Calculated properties

At the vdW-DF3-opt2 level, AgBiTe2 (P4/mmm) shows a near-Fermi-level density of states (DOS, window half-width ≈ 0.4 eV) of 0.460 states/eV per atom.
At the HSE06 level, NiAlMo<sub>8</sub>Ti<sub>2</sub> (P-1) (at 9 GPa) shows a near-Fermi-level density of states (DOS, window half-width ≈ 0.4 eV) of 0.660 states/eV per atom.